Computed values

clean (110) surface of tungsten, Cl atom (bonded to Ta) of intact adsorbed TaCl5, surface coverage 0.88 nm⁻² by r2SCAN on r2SCAN+rVV10 geometries (remark: partly dissociated, with a bond stretched by over 18%; at best metastable, as a reacted form is lower) => Bader charge of Cl (ground state) -0.57 e
hydroxylated hexagonal La2O3(0001) with a surface OH concentration of 10.0 × 10¹⁴ cm⁻², Cl atom (bonded to La of the surface; accepting 4 H bonds from O) of reacted SiCl4 (split into Cl3Si (on O) and Cl (on La)), surface coverage 0.83 nm⁻² by r2SCAN on r2SCAN+rVV10 geometries (remark: one of several forms of this termination; the surface is metastable, as it has a lower form; other products may be lower) => Bader charge of Cl (ground state) -0.78 e
an extra Cl atom in amorphous Ir45Ta55, in one cell, at the most stable site, with nearby atoms Ta 2.41, Ta 2.43, Ta 2.44, Ta 2.55, Ta 2.67 Å away by DFT-r2SCAN (remark: a most stable site has a host atom moved to another place, and a lower one may have been missed; a learned potential made the glass) => Bader charge of Cl -0.87 e, rough partial volume of Cl 18.8 Å³, largest displacement of a host atom (one of Ir) 2.44 Å
hydroxyl-covered monoclinic HfO2(-111) with OH densities of 2.3 nm⁻² (terminal) and 2.3 nm⁻² (bridging), Cl atom (in Cl4W; bonded to W, and to Hf of the surface; Cl-W 2.44 Å, Cl-surface Hf 2.73 Å; one of 2 alike) of the adsorbed product of the step O-H* + WCl5 → O-WCl4* + HCl, surface coverage 0.76 nm⁻² by r2SCAN on r2SCAN+rVV10 geometries (remark: the product may have lower forms) => Bader charge of Cl (ground state) -0.62 e, Bader charge of Cl (with the core hole, counting its charge) 0.02 e, adsorbate's gain of Bader electrons with the core hole (which overstates the charge transfer) 0.21, range of the initial-state Cl 2p3/2 shifts over the like atoms (highest less lowest) 0.06 eV
additional Cl atom in a-TiN, in one cell, at the most stable site, with nearby atoms Ti 2.37, Ti 2.46, Ti 2.53, Ti 2.61, N 2.67, Ti 2.77 Å away by DFT-r2SCAN (remark: a most stable site has a host atom moved to another place, and a lower one may have been missed; a learned potential made the glass) => Bader charge of Cl -0.81 e, rough partial volume of Cl 9.5 Å³, largest displacement of a host atom (one of Ti) 4.06 Å
clean (110) surface of tantalum, Cl atom (in ClSi; bonded to Si) of reacted Si2Cl6 (split into ClSi (on Ta), 5 × Cl (on Ta) and Si (on Ta)), surface coverage 0.81 nm⁻² by r2SCAN on r2SCAN+rVV10 geometries (remark: other products may be lower) => Bader charge of Cl (ground state) -0.77 e, Bader charge of Cl (with the core hole, counting its charge) -0.09 e, adsorbate's gain of Bader electrons with the core hole (which overstates the charge transfer) 0.90
amorphous InGaZnO4 with 6.9 OH groups/nm², Cl atom (in Cl2HOSi; bonded to Si; one of 2 alike) of the adsorbed product of the step O-SiCl3* + H2O → O-SiCl2(OH)* + HCl (earlier: SiCl4 binds at O-H and loses Cl as HCl), surface coverage 0.86 nm⁻² by r2SCAN on r2SCAN+rVV10 geometries (remark: one small patch, and a learned potential made the glass; the surface is metastable, as it has a lower form; the product may have lower forms) => Bader charge of Cl (ground state) -0.76 e, Bader charge of Cl (with the core hole, counting its charge) 0.04 e, adsorbate's gain of Bader electrons with the core hole (which overstates the charge transfer) 0.13
clean (110) surface of molybdenum, Cl atom (bonded to W) of intact adsorbed WCl5, surface coverage 0.89 nm⁻² by r2SCAN on r2SCAN+rVV10 geometries (remark: at best metastable, as a reacted form is lower; a charge-transfer final state, so the main line may lie higher) => Bader charge of Cl (with the core hole, counting its charge) 0.01 e, adsorbate's gain of Bader electrons with the core hole (which overstates the charge transfer) 0.86
4H-SiC (No. 186), complex formed by a substitutional Cl impurity at the C site and a substitutional Sc impurity at the Si site (Cl_C–Sc_Si), 4H polytype, charge -2, on the C site with 4 Si at 1.88 to 1.90 Å and the Si site with 4 C at 1.88 to 1.89 Å, atom: Cl with 3 Si at 2.12 to 2.57 Å and 1 Sc at 2.31 Å, part of the defect by DFT-r2SCAN => Bader charge of Cl (ground state) -0.85 e
m-ZrO2, complex formed by a substitutional Ca impurity at the Zr site and a substitutional Cl impurity at the O site (Ca_Zr–Cl_O), charge -1, on the O site with 3 Zr at 2.05 to 2.16 Å, atom: Cl with 4 Zr at 2.43 to 3.25 Å, 9 O at 2.62 to 3.03 Å and 1 Ca at 2.66 Å, part of the defect by DFT-r2SCAN => Bader charge of Cl (ground state) -0.70 e
clean (111) surface of iridium, Cl atom (bonded to W) of intact adsorbed WCl5, surface coverage 0.98 nm⁻² by r2SCAN on r2SCAN+rVV10 geometries => Bader charge of Cl (ground state) -0.51 e
(101) surface of α-cristobalite SiO2 with a single-silanol density of 4.9 nm⁻², Cl atom (in BCl; bonded to B; accepting an H bond from O) of the adsorbed product of the step O-H* + O-BCl2* → (O)2BCl* + HCl (earlier: BCl3 binds at O-H and loses Cl as HCl), surface coverage 0.61 nm⁻² by r2SCAN on r2SCAN+rVV10 geometries (remark: the product may have lower forms) => Bader charge of Cl (ground state) -0.71 e, Bader charge of Cl (with the core hole, counting its charge) 0.07 e, adsorbate's gain of Bader electrons with the core hole (which overstates the charge transfer) 0.19